Computed values

LiTaO3 (Pnma) was studied in r2SCAN+rVV10 (remark: doubtful: it includes the strain energy of another functional's geometry), where its ΔE (vs. R3c phase) equals 111.3 meV per atom. Within SevenNet-0 (machine-learned potential), T1-phase NaNbO3 is found to have a ΔE (vs. R3c phase) of 10.99 meV per atom. Within SCAN, LiNbO3 (P4/mbm) is found to have a ΔE (vs. R3c phase) of 126.2 meV per atom.